DFT results

LaAgSe2 [#10] | TASK | calculated smallest direct gap 2.888 eV
Ga6PAs5 [#156] | HSE06 | calculated smallest direct gap 1.470 eV
MgGeP2 [#122] | optB88-vdW | calculated smallest direct gap 1.514 eV [measured: MgGeP2 (sphalerite, F-43m): band gap 2.0 eV]
Ga2Al5P7 [R3m] | HSE06 | calculated smallest direct gap 2.888 eV